Simulation summary

Calculations on an yttrium-on-scandium substitution (Y_Sc) in double perovskite Ca2ScOsO6 (1-in-4 replacement) with r²SCAN (remark: not the ground state) yield a net spin moment of the cell of 12 μB.
Calculations on a phosphorus-on-selenium substitution (P_Se) in TiPt2S5Se (space group P3m1, trigonal) (1-in-4 replacement) with mBEEF (remark: doubtful: it includes the strain energy of another functional's geometry) yield a substitution energy of 2.19 eV.
Calculations on a neutral arsenic antisite on the antimony site (As_Sb) (next to 4 Ga) in In2Ga5As2Sb5 (space group Imm2, orthorhombic) (28-site supercell, all Δμ = 0 relative to the elemental phases) with vdW-DF-cx (remark: doubtful: it includes the strain energy of another functional's geometry) yield a formation energy of -0.20 eV.
With SOGGA, we obtain for an isolated sheet of GeSbTe3 (space group P21/m, monoclinic) (1-layer-thick film) a work function of 4.77 eV.
With r2SCAN+rVV10, we obtain for VMoF6 (space group R-3) a net magnetic moment of 0.62 μB/atom.
Calculations on the (101) surface of AgCuGa4 (space group P4/mmm) (10.2 Å film) with r2SCAN+rVV10 yield a density of states within about 0.2 eV of the Fermi level of 0.337 states/eV per atom.
With GGA-PBEsol, we obtain for S substituting for F in SrMoF6 (space group Fm-3m) (1 in 24) a substitution energy of 3.24 eV.
With HSE, we obtain for LuAuIn (space group P31m, trigonal) a density of states within about 0.4 eV of the Fermi level of 0.253 states/eV per atom.